Computed values

Task: estimate the DFT-LDA result for neutral Hg on the Cd site (Hg_Cd) (next to 3 Se and 1 Te) in Cd2HgSeTe2 (No. 156) (calculated in a cell of 36 atoms).
Answer: calculated gap between the highest occupied and lowest unoccupied levels 0.000 eV

Task: estimate the HISS result for Fe at the Ni position (Fe_Ni) in Ni2Mn3O8 (No. 12) (site fraction 1/8).
Answer: calculated gap between the highest occupied and lowest unoccupied levels 2.332 eV, cell spin magnetic moment 18 μB and max. atomic spin moment m_s 3.538 μB

Task: estimate the r2SCAN meta-GGA result for As substituting for Te in CdHg3Se3Te (R3m) (1 in 4).
Answer: calculated gap between the highest occupied and lowest unoccupied levels 0.000 eV

Q: What does DFT (PBEsol) give for a neutral Se-site vacancy (V_Se) in Cd2SSe (No. 141) (calculated in a cell of 32 atoms)?
A: The calculated gap between the highest occupied and lowest unoccupied levels is 0.000 eV.

Q: What does r²SCAN+D3(BJ) give for Bi substituting for Ti in TiS3 (P21/m) (1 in 8)?
A: The calculated gap between the highest occupied and lowest unoccupied levels is 0.024 eV.

Task: estimate the DFT (PBEsol) result for the neutral P self-interstitial (P_i) in In7GaP4As4 (No. 25) (calculated in a cell of 32 atoms).
Answer: calculated gap between the highest occupied and lowest unoccupied levels 0.000 eV

Q: What does HSE06+D3(BJ) give for Sn at the In position (Sn_In) in InGa5S6 (No. 156) (site fraction 1/4)?
A: The calculated gap between the highest occupied and lowest unoccupied levels is 0.000 eV.

Q: What does vdW-DF-cx give for Pb substituting for Li (next to 4 Li and 4 Si) in Li2MgSi (F-43m) (1 in 32)?
A: The calculated gap between the highest occupied and lowest unoccupied levels is 0.000 eV.

Task: estimate the DFT-LDA result for a neutral As-on-In antisite in In3Ga4As7 (R3) (28-atom cell).
Answer: calculated gap between the highest occupied and lowest unoccupied levels 0.000 eV

Q: What does DFT (PBEsol) give for Bi at the Te position (Bi_Te) (site 3 of 6) in MgHg2Te3 (No. 156) (site fraction 1/18)?
A: The calculated gap between the highest occupied and lowest unoccupied levels is 0.000 eV.

Q: What does HSE06 hybrid DFT give for a neutral N vacancy (site 2 of 3) in In2NAs (P1) (24-atom cell)?
A: The calculated gap between the highest occupied and lowest unoccupied levels is 0.000 eV.

Q: What does r²SCAN+rVV10 give for P at the S position (P_S) (site 1 of 2) in Cd7S4Se3 (No. 146) (site fraction 1/8)?
A: The calculated gap between the highest occupied and lowest unoccupied levels is 0.000 eV.

Task: estimate the WC result for Sc3Al3SiN5 (No. 8) (two solute atoms far from each other).
Answer: calculated gap between the highest occupied and lowest unoccupied levels 0.000 eV

Task: estimate the DFT-LDA result for Sb at the Se position (Sb_Se) (site 4 of 4) in LaSe2 (No. 28) (site fraction 1/16).
Answer: calculated gap between the highest occupied and lowest unoccupied levels 0.000 eV

Task: estimate the DFT (PBEsol) result for S at the P position (S_P) in In3AlP2Sb2 (No. 38) (with 12.5% sulfur).
Answer: calculated gap between the highest occupied and lowest unoccupied levels 0.000 eV

Task: estimate the rev-vdW-DF2 result for CsKZnSn (No. 11).
Answer: calculated gap between the highest occupied and lowest unoccupied levels 0.177 eV

Task: estimate the HSE06 hybrid DFT result for As at the O position (As_O) in hexagonal LiO (No. 194) (with 25% arsenic).
Answer: calculated gap between the highest occupied and lowest unoccupied levels 0.000 eV, cell spin magnetic moment 0.920 μB and max. atomic spin moment m_s 0.448 μB

Q: What does DFT (PBEsol) give for Te at the Cl position (Te_Cl) (next to 1 Ag) in Cs2AgAuCl6 (No. 139) (site fraction 1/24)?
A: The calculated gap between the highest occupied and lowest unoccupied levels is 0.000 eV.

Q: What does r2SCAN meta-GGA give for In substituting for W (6-fold site) in a sheet of WSTe (1 in 12)?
A: The calculated gap between the highest occupied and lowest unoccupied levels is 0.135 eV.

Task: estimate the HSE06 hybrid DFT result for a neutral F-site vacancy (V_F) (site 3 of 3) in PdAg2F5 (No. 2) (calculated in a cell of 32 atoms).
Answer: calculated gap between the highest occupied and lowest unoccupied levels 1.950 eV, cell spin magnetic moment 1 μB and max. atomic spin moment m_s 0.707 μB

Task: estimate the DFT-LDA result for Te at the Sb position (Te_Sb) in Ga4SnSb2Se (No. 121) (site fraction 1/8).
Answer: calculated gap between the highest occupied and lowest unoccupied levels 0.000 eV

Task: estimate the DFT (PBEsol) result for P substituting for O (site 6 of 7) in Zn2SeMoO7 (P21) (1 in 28).
Answer: calculated gap between the highest occupied and lowest unoccupied levels 0.677 eV

Task: estimate the HISS result for Ag at the Al position (Ag_Al) (6-fold site) in brownmillerite Ca2Al2O5 (with 12.5% silver).
Answer: calculated gap between the highest occupied and lowest unoccupied levels 3.330 eV

Task: estimate the HSE06 hybrid DFT result for Cu at the Mo position (Cu_Mo) in layered hexagonal MgMoN2 (site fraction 1/8) (remark: doubtful: the moment doesn't fit the electron count, so bands are partly filled on this k-mesh).
Answer: calculated gap between the highest occupied and lowest unoccupied levels 0.000 eV, cell spin magnetic moment 2.438 μB and max. atomic spin moment m_s 0.398 μB

Q: What does DFT (PBEsol) give for vanadium at the Al position in gahnite (ZnAl2O4) (site fraction 1/8)?
A: The calculated gap between the highest occupied and lowest unoccupied levels is 0.000 eV.

Q: What does r2SCAN meta-GGA give for Ge at the O position (Ge_O) (2-fold site) in wolframite-type ZnMoO4 (with 6.25% germanium)?
A: The calculated gap between the highest occupied and lowest unoccupied levels is 0.511 eV.

Task: estimate the HSE06 hybrid DFT result for As at the Se position (As_Se) (next to 1 Li and 3 Zn) in LiTlZnSe2 (No. 156) (site fraction 1/12).
Answer: calculated gap between the highest occupied and lowest unoccupied levels 0.000 eV

Task: estimate the HSE06 hybrid DFT result for Cd at the In position (Cd_In) (site 4 of 7) in In7P2Sb5 (No. 8) (site fraction 1/21) (remark: doubtful: the cell isn't fully relaxed).
Answer: calculated gap between the highest occupied and lowest unoccupied levels 0.000 eV

Q: What does CAM-B3LYP give for Cu substituting for Ge in β-Ge3N4 (P63/m) (1 in 18)?
A: The calculated gap between the highest occupied and lowest unoccupied levels is 4.040 eV, the cell spin magnetic moment is 3 μB and the max. atomic spin moment m_s is 0.837 μB.

Q: What does DFT-LDA give for a neutral N vacancy in In4NP3 (Pmm2) (32-atom cell)?
A: The calculated gap between the highest occupied and lowest unoccupied levels is 0.000 eV.

Q: What does DFT-LDA give for Se substituting for Ga in hexagonal YGaO3 (P63cm) (1 in 6)?
A: The calculated gap between the highest occupied and lowest unoccupied levels is 0.039 eV.

Q: What does B3LYP give for the neutral O self-interstitial (O_i) in RaB2PbO6 (No. 148) (calculated in a cell of 40 atoms)?
A: The calculated gap between the highest occupied and lowest unoccupied levels is 1.973 eV, the cell spin magnetic moment is 2 μB and the max. atomic spin moment m_s is 0.850 μB.